DFT-PBEsol gives La₄GeTeSe₂ [I4/mmm, No. 139] (in the La₄SnTeSe₂ lattice) a mean nearest-neighbor separation of 3.078 Å and a ⟨d_NN⟩ (Ge site, 6-fold coordination) of 3.082 Å.
DFT-PBEsol predicts that Hg₃WN₄ [I4̄2m, No. 121] has a ρ of 11.03 g cm⁻³, a mean nearest-neighbor separation of 2.035 Å, a cell parameter a of 5.055 Å, a cell length c of 9.920 Å and a ⟨d_NN⟩ (Hg site, 4-fold coordination) of 2.290 Å.
DFT-r2SCAN gives Ga₂AlB₂As₅ [Cm, No. 8] (Cm configuration, 50% heteroatomic pairs) a mean atomic volume of 19 A^3/atom.
DFT-PBEsol predicts that BeFe₂Si [Fm3̄m, No. 225] (in the CoFe₂Si lattice) has a magnetization M of 0.3 Bohr magnetons per atom.